Calculated properties

Compound & Space group & System & Theory & Remark & Result \\
\hline
MnPt7 & #139 & - & GGA-PBEsol & - & near-Fermi-level density of states (DOS, window half-width ≈ 0.4 eV) 1.073 states/eV per atom; maximum local spin moment 3.932 μB \\
La3Pt2Zn4 & #12 & substitutional Ni on the Pt site, sublattice concentration 1/6 & vdW-DF3-opt2 & - & near-Fermi-level density of states (DOS, window half-width ≈ 0.4 eV) 0.747 states/eV per atom \\
Ag2SbSnTe4 & #10 & neutral Te-on-Sb antisite, calculated in a cell of 32 atoms & MS0 & - & near-Fermi-level density of states (DOS, window half-width ≈ 0.4 eV) 0.331 states/eV per atom \\
Ca5InSi2 & Fmmm & neutral Ca vacancy (14-fold site), 32-atom cell & GGA-PBEsol & - & near-Fermi-level density of states (DOS, window half-width ≈ 0.4 eV) 0.714 states/eV per atom \\
Nb5Si6Ti5 & #8 & neutral Nb vacancy defect (next to 6 Nb, 5 Si and 4 Ti), calculated in a cell of 48 atoms & MGGAC & - & near-Fermi-level density of states (DOS, window half-width ≈ 0.4 eV) 0.678 states/eV per atom \\
Co2AlSi2 & P-3m1 & As substituting for Co, 1 in 12 & GGA-PBEsol & - & near-Fermi-level density of states (DOS, window half-width ≈ 0.4 eV) 0.295 states/eV per atom \\
SrCaBi6 & P4/mmm & La substituting for Sr, 1 in 4 & HSE & doubtful & near-Fermi-level density of states (DOS, window half-width ≈ 0.4 eV) 0.487 states/eV per atom \\
CuGe3Pd4Sr2 & #21 & - & HSE12 & - & near-Fermi-level density of states (DOS, window half-width ≈ 0.4 eV) 0.392 states/eV per atom \\
MgHf2Ga9 & P4/mmm & neutral Hf vacancy, 24-atom cell & r²SCAN & - & near-Fermi-level density of states (DOS, window half-width ≈ 0.4 eV) 0.375 states/eV per atom \\
CuGa3La2Zn4 & #21 & - & GGA-PBEsol & - & near-Fermi-level density of states (DOS, window half-width ≈ 0.4 eV) 0.470 states/eV per atom \\
TiTa2NbC4 & P4mm & - & AM05 & - & near-Fermi-level density of states (DOS, window half-width ≈ 0.4 eV) 0.320 states/eV per atom \\
NbSe6Zr2 & - & substitutional I on the Se site (next to 1 Nb and 2 Zr) in a sheet, sublattice concentration 1/18 & r²SCAN+D3(BJ)-ATM & doubtful: the cells may differ in a second way, such as a distortion that only some of them made, so their differences needn't come from the stated change & near-Fermi-level density of states (DOS, window half-width ≈ 0.4 eV) 0.428 states/eV per atom \\